DFT results

| Formula | Symmetry | System | Functional | Remark | Result |
|---|---|---|---|---|---|
| KBr2 | C2/m | (010) surface, 4.9 Å film | HSEsol | - | VBM depth below vacuum 7.13 eV |
| Cu2SnCl6 | R3 | O substituting for Cl (site 2 of 2), 1 in 24 | r²SCAN+D3(BJ) | - | a-axis length 6.319 Å; cell length c 17.68 Å; ⟨d_NN⟩ at the dopant site 1.770 Å; change in cell volume per atom -1.218 % |
| In2SnGeO7 | Cm | - | r²SCAN | - | mean atomic volume 13.8 Å³/atom |
| Sn2TiTe3Se3 | P1 | - | rev-vdW-DF2 | - | density ρ 5.958 g/cm³; mean nearest-neighbour distance 2.692 Å; a-axis length 5.935 Å; unit-cell parameter b 6.951 Å; cell length c 7.018 Å; average distance from Se to its 3 nearest neighbors 2.726 Å |
| InSbSSe2 | P3m1 | sheet, 1 layer | revTPSS | - | hole effective mass (harmonic mean over directions) 0.385 m_e |
| RhMnSe4 | P2/m | 2D sheet, 2 layers | r²SCAN+rVV10 | - | vacuum work function 5.68 eV |
| (11-20) TiNbMo4Ru2 surface | R-3m | 8.8 Å film | PET-MAD-S 1.6 (machine-learned potential) | - | specific surface energy 2.55 J/m2 |
| (100) W4Mn surface | I4/m | 3.4 Å film | r²SCAN+rVV10 | - | magnetization M 0.64 Bohr magnetons per atom |
| Sn2Ge3Se4Te | Cm | (010) surface, 8.2 Å film | HSE06 | - | calculated minimum direct band gap 1.323 eV |
| Gd2Ge2O7 | C2/m | (110) surface, 16.6 Å film | r²SCAN+SOC | - | highest spin magnetic moment among all atomic sites 6.732 μ_B; maximum absolute site-resolved orbital moment m_orb 0.005 μ_B |
| (100) BeZn2Te3 surface | Imm2 | 6.3 Å film | MS0 | - | CBM depth below vacuum 3.60 eV |
| BaNi2Ge | P63/mmc | As atom occupying a Ge lattice site (As(Ge)), 1 in 8 | r²SCAN+SOC | - | N(E) within ~0.4 eV of E_F 0.666 states/eV per atom |
| BaSr2Mn2Si4O14 | C2 | - | mBEEF | - | highest spin magnetic moment among all atomic sites 3.743 μ_B |
| PdCuTe4 | P2/m | Se atom occupying a Te lattice site (Se(Te)) (next to 1 Cu and 2 Pd), 1 in 32 | PBEsol | doubtful: this method may have relaxed the cell to another structure than the given one | N(E) within ~0.4 eV of E_F 0.558 states/eV per atom |
| (100) LaPtAuSi2 surface | P4/nmm | 6.5 Å film | r²SCAN | - | mean nearest-neighbour distance 2.586 Å; separation of the film's two opposite outermost atomic planes 4.382 Å; min. internuclear distance 2.376 Å |
| MnNi3Zn2 | P-3m1 | (10-10) surface, 3.5 Å film | r²SCAN | - | vacuum work function 4.19 eV |
| YAg2Si2 | I4/mmm | - | optB88-vdW | - | N(E) within ~0.4 eV of E_F 0.241 states/eV per atom |
| (10-10) IrCo4Pt surface | P-3m1 | 6.8 Å film | r²SCAN | - | N(E) within ~0.2 eV of E_F 0.970 states/eV per atom; spin polarization ratio near the Fermi energy -49.80 %; highest spin magnetic moment among all atomic sites 2.182 μ_B |
| Ti7WCu8 | Amm2 | neutral missing Ti atom (V(Ti)) (site 5 of 5), 32-atom cell, from the pure elements | LDA | doubtful: it includes the strain energy of another functional's geometry | ΔE_f 3.40 eV |
| (010) In4Bi surface | C2/m | 4.7 Å film | r²SCAN | doubtful: it includes the strain energy of another functional's geometry | specific surface energy 0.34 J/m2 |
| (001) SrTcO3 surface | C2/m | 12.3 Å film | HSE06 | - | vacuum work function 3.79 eV |
| Mn4Fe2GeSi | P-4m2 | - | PBEsol | doubtful | N(E) within ~0.4 eV of E_F 0.646 states/eV per atom; spin polarization ratio near the Fermi energy 60.60 %; highest spin magnetic moment among all atomic sites 2.359 μ_B |
| NbW4 | C2/m | - | r²SCAN+SOC | - | mean atomic volume 16.2 Å³/atom |
| CaCoSi | P4/nmm | - | HSE06 | - | N(E) within ~0.4 eV of E_F 0.370 states/eV per atom |
| Ru3Te8 | R-3 | neutral interstitial O atom (O(i)), 33-atom cell, Ru-rich | SevenNet-0 (machine-learned potential) | - | ΔE_f -0.26 eV |
| Ti2VAu | P4/mmm | - | r²SCAN | - | a-axis length 3.160 Å; cell length c 6.332 Å |
| Y2Ir3GaSi4 | C222 | Sn atom occupying a Si lattice site (Sn(Si)) (site 3 of 3), 1 in 12 | PBEsol | - | N(E) within ~0.4 eV of E_F 0.461 states/eV per atom |
| Ni5Al3 | Cmmm | Mn atom occupying a Ni lattice site (Mn(Ni)) (next to 4 Al and 8 Ni), 1 in 20 | MACE-MPA-0 (machine-learned potential) | - | substitution energy 0.42 eV |
| PdCu3N | Pm-3m | Pt substituting for Pd, 1 in 8 | PET-MAD-S 1.6 (machine-learned potential) | - | substitution energy 0.29 eV |
| Ta2Mo3 | P4/mmm | Nb atom occupying a Mo lattice site (Nb(Mo)) (site 2 of 4), 8.33% Nb | rMS-RPBEl | - | N(E) within ~0.4 eV of E_F 0.678 states/eV per atom |
| (101) Hg2SiTe4 surface | I-42m | 11.1 Å film | TM | - | VBM depth below vacuum 5.21 eV |
| In4As3Sb | I-42m | neutral missing Sb atom (V(Sb)), 32-atom cell, from the pure elements | PBEsol | - | ΔE_f 2.29 eV |